We ran DFT (r2SCAN) on tetragonal NbYGe (space group I4/mmm, no. 139) and found that its occupation n_4d per Y atom is 2.1, its Y 4d-band center vs. EF (occupied states) is -1.77 eV, its occupation n_4d per Nb atom is 4.2, its Nb 4d-band center vs. EF (occupied states) is -1.84 eV, its occupation n_4s per Ge atom is 1.3 and its Ge 4s-band center vs. EF (occupied states) is -8.69 eV.
When Hf3InP (space group Cmcm) is calculated with DFT (r2SCAN), the occupation n_3p per P atom is 3.6 and the P 3p-band center vs. EF (occupied states) is -4.49 eV.
We ran DFT (r2SCAN) on tetragonal PdIrSc2 (space group P4/mmm, no. 123) and found that its occupation n_3d per Sc atom is 1.8, its Sc 3d-band center vs. EF (occupied states) is -2.80 eV, its occupation n_5d per Ir atom is 8.1, its Ir 5d-band center vs. EF (occupied states) is -2.97 eV, its occupation n_4d per Pd atom is 9.3 and its Pd 4d-band center vs. EF (occupied states) is -3.82 eV.
We ran DFT (r2SCAN) on tetragonal Mg3Sb (space group I4/mmm, no. 139) and found that its occupation n_5s per Sb atom is 1.9, its Sb 5s-band center vs. EF (occupied states) is -9.74 eV, its occupation n_5p per Sb atom is 4.7 and its Sb 5p-band center vs. EF (occupied states) is -3.28 eV.
We ran DFT (r2SCAN) on orthorhombic Y2GeSi2 (space group Immm, no. 71) and found that its occupation n_3p per Si atom is 2.9 and its Si 3p-band center vs. EF (occupied states) is -2.92 eV.
We ran DFT (r2SCAN) on Ba8Pt2AuIn (space group P2/m) and found that its occupation n_5s per In atom is 1.8, its In 5s-band center vs. EF (occupied states) is -5.14 eV, its occupation n_5p per In atom is 3.2 and its In 5p-band center vs. EF (occupied states) is -0.86 eV.
When monoclinic Ag2Ca3Ge4 (space group C2/m, no. 12) is calculated with DFT (r2SCAN), the occupation n_4d per Ag atom is 9.8, the Ag 4d-band center vs. EF (occupied states) is -5.20 eV, the occupation n_4s per Ge atom is 1.6, the Ge 4s-band center vs. EF (occupied states) is -8.51 eV, the occupation n_4p per Ge atom is 3.5 and the Ge 4p-band center vs. EF (occupied states) is -2.52 eV.
We ran DFT (r2SCAN) on orthorhombic Al5Ni2La (space group Immm, no. 71) and found that its occupation n_5d per La atom is 2.2, its La 5d-band center vs. EF (occupied states) is -2.40 eV, its occupation n_4f per La atom is 0.2, its La 4f-band center vs. EF (occupied states) is -1.56 eV, its occupation n_3d per Ni atom is 8.9 and its Ni 3d-band center vs. EF (occupied states) is -2.45 eV.
When tetragonal BiGa2Sc5 (space group I4/mcm, no. 140) is calculated with DFT (r2SCAN), the occupation n_3d per Sc atom is 1.8, the Sc 3d-band center vs. EF (occupied states) is -1.43 eV, the occupation n_4s per Ga atom is 1.2, the Ga 4s-band center vs. EF (occupied states) is -6.49 eV, the occupation n_4p per Ga atom is 2.8 and the Ga 4p-band center vs. EF (occupied states) is -1.98 eV.
We ran r2SCAN+U on monoclinic TcNiO2 (space group C2/m, no. 12) and found that its occupation n_3d per Ni atom is 8.5, its Ni 3d-band center vs. EF (occupied states) is -3.14 eV, its occupation n_4d per Tc atom is 5.3, its Tc 4d-band center vs. EF (occupied states) is -4.35 eV, its occupation n_2p per O atom is 5.0 and its O 2p-band center vs. EF (occupied states) is -6.05 eV.
We ran DFT (r2SCAN) on Pd2AuSn4 (space group C2/m) and found that its occupation n_5p per Sn atom is 2.5 and its Sn 5p-band center vs. EF (occupied states) is -3.21 eV.
We ran DFT (r2SCAN) on Mn2FePd8 (space group C2/m) and found that its occupation n_3d per Mn atom is 5.4, its Mn 3d-band center vs. EF (occupied states) is -3.18 eV, its occupation n_3d per Fe atom is 6.3, its Fe 3d-band center vs. EF (occupied states) is -4.13 eV, its occupation n_4d per Pd atom is 9.4 and its Pd 4d-band center vs. EF (occupied states) is -2.76 eV.
We ran DFT (r2SCAN) on monoclinic Rh4Ni5Co2 (space group C2/m, no. 12) and found that its occupation n_3d per Co atom is 7.7, its Co 3d-band center vs. EF (occupied states) is -2.95 eV, its occupation n_3d per Ni atom is 8.7, its Ni 3d-band center vs. EF (occupied states) is -2.31 eV, its occupation n_4d per Rh atom is 8.3 and its Rh 4d-band center vs. EF (occupied states) is -3.10 eV.
When trigonal SnNi2Te3 (space group P-3m1, no. 164) is calculated with r2SCAN+rVV10, the occupation n_5s per Te atom is 1.9, the Te 5s-band center vs. EF (occupied states) is -11.93 eV, the occupation n_5p per Te atom is 4.2 and the Te 5p-band center vs. EF (occupied states) is -3.76 eV.
We ran DFT (r2SCAN) on hexagonal Ga7Ir5Y6 (space group P63/mcm, no. 193) and found that its occupation n_4p per Ga atom is 2.3 and its Ga 4p-band center vs. EF (occupied states) is -3.13 eV.
When orthorhombic Zn2Ni (space group Cmcm, no. 63) is calculated with DFT (r2SCAN), the occupation n_3d per Ni atom is 9.1, the Ni 3d-band center vs. EF (occupied states) is -1.73 eV, the occupation n_3d per Zn atom is 10 and the Zn 3d-band center vs. EF (occupied states) is -7.68 eV.
When triclinic TiPuF6 (space group P-1, no. 2) is calculated with r2SCAN+U, the occupation n_2p per F atom is 5.5 and the F 2p-band center vs. VBM (occupied states) is -5.77 eV.
When monoclinic Pb2K2RbF7 (space group C2/m, no. 12) is calculated with DFT (r2SCAN), the occupation n_6p per Pb atom is 0.8, the Pb 6p-band center vs. VBM (occupied states) is -3.54 eV, the occupation n_2p per F atom is 5.7 and the F 2p-band center vs. VBM (occupied states) is -2.90 eV.
When tetragonal La5GeSe4 (space group I4/m, no. 87) is calculated with r2SCAN+rVV10, the occupation n_5d per La atom is 2.0, the occupation n_4f per La atom is 0.2, the La 4f-band center vs. EF (occupied states) is -2.26 eV, the occupation n_4s per Ge atom is 1.3, the Ge 4s-band center vs. EF (occupied states) is -7.88 eV and the occupation n_4p per Ge atom is 3.0.
We ran DFT (r2SCAN) on monoclinic AuAs2Te (space group P2/m, no. 10) and found that its occupation n_5s per Te atom is 1.9, its Te 5s-band center vs. EF (occupied states) is -11.67 eV, its occupation n_5p per Te atom is 3.9 and its Te 5p-band center vs. EF (occupied states) is -3.70 eV.
We ran DFT (r2SCAN) on orthorhombic Pt6HfMg5 (space group Cmmm, no. 65) and found that its occupation n_5d per Hf atom is 3.1, its Hf 5d-band center vs. EF (occupied states) is -3.88 eV, its occupation n_5d per Pt atom is 9.2 and its Pt 5d-band center vs. EF (occupied states) is -3.78 eV.
We ran r2SCAN+U on monoclinic ZnCr2Se4O12 (space group Pc, no. 7) and found that its occupation n_2p per O atom is 4.9 and its O 2p-band center vs. VBM (occupied states) is -3.63 eV.
When orthorhombic C3H3Cu3I3N3 (space group Pnma, no. 62) is calculated with r2SCAN+rVV10, the occupation n_1s per H atom is 0.6, the H 1s-band center vs. VBM (occupied states) is -8.11 eV, the occupation n_5p per I atom is 5.5 and the I 5p-band center vs. VBM (occupied states) is -3.18 eV.
We ran DFT (r2SCAN) on orthorhombic Mo5W6Sc (space group Immm, no. 71) and found that its occupation n_3d per Sc atom is 2.1, its Sc 3d-band center vs. EF (occupied states) is -1.83 eV, its occupation n_5d per W atom is 4.9, its W 5d-band center vs. EF (occupied states) is -2.62 eV, its occupation n_4d per Mo atom is 5.2 and its Mo 4d-band center vs. EF (occupied states) is -2.80 eV.